DFT results

Within HSEsol, a slab cut parallel to the (11-20) plane of CF2Y2 (about 7 Å thick (on the ordered crystal's own axes), with Bi for the outermost Y) is found to have a calculated smallest direct gap of 1.520 eV. Within r2SCAN+D3(BJ), Hf5SSe8Te (No. 8) (remark: doubtful) is found to have a mean electron effective mass of 0.50 electron masses. Within r2SCAN, a neutral missing Th atom (V_Th) in CuKS3Th (No. 63) (36-atom cell) is found to have a net spin moment of the cell of 4 μB and a largest spin moment on one atom of 0.338 μB. Within r2SCAN, a W-on-As substitution (W_As) in AsCu3S4 (No. 31) (1 in 4) is found to have a lattice constant a of 7.422 Å, a lattice constant b of 6.408 Å, a lattice constant c of 6.150 Å, a mean distance from the doped site to its 4 nearest neighbours of 2.241 Å and a change in volume per atom of 1.017 %.